DFT results

According to r²SCAN with HSE06 band edges, Ti5Si3 on Si(111), with segregated Al (remark: this method failed its lab check) has a Schottky barrier to the conduction band of 0.38 eV and a Schottky barrier to the valence band of 0.74 eV. At the r²SCAN with hybrid band edges level, the interface between a-Al0.5Ta0.5O1.45N0.36 and InP (remark: a learned potential made the glass; this method failed its lab check) shows an electron injection barrier of 1.819 eV and a hole injection barrier of 1.62 eV. At the r²SCAN with HSE06 band edges level, a Ni2Si/H-terminated diamond(100) Schottky junction (remark: this method failed its lab check) shows a Schottky barrier to the conduction band of 4.92 eV and a Schottky barrier to the valence band of 0.38 eV. At the r²SCAN+rVV10 with HSE06 band edges level, Cmcm BaPd(010) deposited on P-3c1 Mg4Nb2O9(0001) (remark: this method failed a lab check: a barrier's change between two metals on one substrate) shows a Schottky barrier to the conduction band of 0.32 eV and a Schottky barrier to the valence band of 4.93 eV. According to r²SCAN+rVV10 with HSE06 band edges, monolayer MoSSe (S side down) on Ga(010) (remark: this method failed a lab check: a barrier's change between two contacts, against spectra) has a Schottky barrier to the conduction band of 0.416 eV and a Schottky barrier to the valence band of 1.531 eV. At the r²SCAN with HSE06 band edges level, Mo2C on GaN(000-1) (remark: this method failed its lab check) shows a Schottky barrier to the conduction band of 1.17 eV and a Schottky barrier to the valence band of 1.98 eV. At the r²SCAN+rVV10 with HSE06 band edges level, P42/mnm RuO2(100) deposited on P21/c Ba2TiO4(10-1) (remark: this method failed a lab check: a barrier's change between two metals on one substrate) shows a Schottky barrier to the conduction band of 3.42 eV and a Schottky barrier to the valence band of 2.34 eV. According to r²SCAN+rVV10 with HSE06 band edges, Im-3m Ta(110) deposited on R3c LiNbO3(11-20) (remark: this method failed a lab check: a barrier's change between two metals on one substrate) has a Schottky barrier to the conduction band of 0.86 eV and a Schottky barrier to the valence band of 4.18 eV. According to r²SCAN with HSE06 band edges, Fe3Ge on AlGaN2(0001) (remark: this method failed its lab check) has a Schottky barrier to the conduction band of 1.94 eV and a Schottky barrier to the valence band of 2.24 eV. According to r²SCAN+rVV10 with HSE06 band edges, P6/mmm AlB2(0001) deposited on R-3 MgTiO3(0001) (remark: this method failed a lab check: a barrier's change between two metals on one substrate) has a Schottky barrier to the conduction band of 2.22 eV and a Schottky barrier to the valence band of 3.05 eV. At the r²SCAN+rVV10 with HSE06 band edges level, P63/mmc V2AlC(0001) deposited on Fm-3m GeTe(111) (remark: this method failed a lab check: a barrier's change between two metals on one substrate) shows a Schottky barrier to the conduction band of -0.14 eV and a Schottky barrier to the valence band of 0.43 eV. According to r²SCAN with HSE06 band edges, a PdSn4/CdZnTe2(001) Schottky junction (remark: this method failed its lab check) has a Schottky barrier to the conduction band of 0.73 eV and a Schottky barrier to the valence band of 0.75 eV.